DFT results

compound  space group  system  lab value  functional  result
CeAu2Cd  Fm-3m  -  -  r2SCAN  density 11.93 g cm⁻³; energy relative to competing phases -11 meV/atom; E$_{coh}$ 3.63 eV atom⁻¹; N(E$_F$) 0.86 per eV per atom
K2ThO3  P63/mcm  -  K2ThO3 (monoclinic, Li2TiO3 type, C2/c): density 5.4 g/cm³ (experimental density)  r2SCAN  density 5.16 g cm⁻³; energy relative to competing phases 151 meV/atom; E$_{coh}$ 5.34 eV atom⁻¹
tetragonal N2 Sb2 U3  I4/mmm  -  -  HSE06  density 10.63 g cm⁻³
orthorhombic Fe$_2$W$_3$O$_{12}$  -  -  Fe2W3O12 (tetragonal): density 7150 kg/m³, or 7.15 g/cm³  r2SCAN+U  density 4.98 g cm⁻³; energy relative to competing phases 43 meV/atom
LuMgAl  P-62m  no spin  -  r2SCAN  density 5.60 g cm⁻³; E$_{coh}$ 3.50 eV atom⁻¹; N(E$_F$) 0.178 per eV per atom
tetragonal Li4 Ni1 Pt1 Sb2  I$\bar{4}$2d  -  -  r2SCAN  density 7.31 g cm⁻³; energy relative to competing phases 29 meV/atom; E$_{coh}$ 3.33 eV atom⁻¹; N(E$_F$) 0.36 per eV per atom
hexagonal Be1 Ca1 Ge1  P$\bar{6}$m2  -  -  r2SCAN  density 3.46 g cm⁻³; E$_{coh}$ 3.73 eV atom⁻¹; N(E$_F$) 0.338 per eV per atom
MnOCl  Pmmn  -  -  r2SCAN+rVV10  density 3.67 g cm⁻³; energy relative to competing phases 81 meV/atom; E$_{coh}$ 4.33 eV atom⁻¹; N(E$_F$) 0.29 per eV per atom